{"formula": "(0001)-oriented rhombohedral CO2TeF6 surface", "sg": "#148", "xc": "r2SCAN+rVV10", "surface energy per unit area [J/m²]": 0.12}
{"formula": "monoclinic Nb3O7", "sg": "#12", "xc": "r²SCAN", "ρ [g/cm^3]": 4.65, "E_hull (compound itself excluded from the hull) [meV atom⁻¹]": 2, "cohesive energy [eV atom⁻¹]": 6.78, "D(EF) [per eV per atom]": 0.22}
{"formula": "monoclinic SnPt2Sb", "sg": "#11", "xc": "r²SCAN", "cell volume per atom [A^3/atom]": 19.8}
{"formula": "(100)-oriented monoclinic GaClF2 surface", "sg": "#14", "xc": "r2SCAN+rVV10", "remark": "the crystal distorts in a learned potential", "ionization potential (semilocal DFT) [eV]": 8.73, "CBM depth below vacuum (semi-local functional) [eV]": 3.81}
{"formula": "rhombohedral SnMgS2", "sg": "#166", "xc": "HSE", "calculated bandgap energy [eV]": 0.89}
{"formula": "SiSeS", "sg": "P21/c", "xc": "r2SCAN+rVV10", "magnetic moment per atom [Bohr magnetons per atom]": 0.00}
{"formula": "Al2GeSiAs2O12", "sg": "Cmm2", "xc": "DD-r2SCANH with spin-orbit coupling", "energy by which the lowest direct gap exceeds the band gap with the DD-r2SCANH functional [eV]": 0.00}
{"formula": "Cd3ZnBe2S6", "sg": "I-42d", "xc": "r2SCAN+rVV10", "magnetic moment per atom [Bohr magnetons per atom]": 0.00}
{"formula": "Ti4TaO2", "sg": "P63/mmc", "xc": "r²SCAN", "magnetic moment per atom [Bohr magnetons per atom]": 0.00}
{"formula": "(110)-oriented orthorhombic CoMnTi surface", "sg": "#74", "xc": "r²SCAN", "surface energy per unit area [J/m²]": 2.48}
{"formula": "(001)-oriented orthorhombic NbAg2RbS4 surface", "sg": "#23", "xc": "r²SCAN", "surface energy per unit area [J/m²]": 0.16}
{"formula": "(130)-oriented orthorhombic Ta2ZrN4 surface", "sg": "#63", "xc": "r²SCAN", "surface energy per unit area [J/m²]": 1.72}
{"formula": "monoclinic TiWO10P2", "sg": "#4", "xc": "r2SCAN+U", "G-modulus [GPa]": 58, "Young's modulus [GPa]": 132}
{"formula": "TiO2", "sg": "I4/mmm", "xc": "r²SCAN", "G-modulus [GPa]": 62, "Young's modulus [GPa]": 167, "expt.": "TiO2 (phase not stated): Young's modulus = 285 GPa (ceramic); TiO2 (rutile, P42/mnm): shear modulus = 109.48 GPa (single crystal, 298 K, Hill average from single-crystal constants, Brillouin scattering)"}
{"formula": "tetragonal Ag2YNa", "sg": "#129", "xc": "r2SCAN+rVV10", "cell volume per atom [A^3/atom]": 23.1}
{"formula": "AgCdBr3", "sg": "R-3", "case": "(0001) surface", "xc": "r²SCAN", "VBM depth below vacuum [eV]": 6.97}